First-principles data

BaPt2As (No. 122), [110] axis strained uniaxially by -2%; OFR2 (remark: doubtful); density of states N(E) averaged over approximately EF ± 0.2 eV: 0.293 states/eV per atom
Ba2MgH6 (No. 164); GGA-PBEsol; C33: 84.07 GPa; C44: 34.61 GPa; ν (Hill average): 0.181; polycrystalline longitudinal sound velocity: 4.607 km s⁻¹; polycrystalline transverse sound velocity: 2.874 km s⁻¹; ΘD (elastic): 396.3 K
BiAlF6 (No. 148); DFT-LDA; average electron effective mass: 0.90 m_0
FrCu3S2 (No. 164); BLYP+D4+SOC; lowest zone-center optical phonon frequency (negative if imaginary): 55.01 cm-1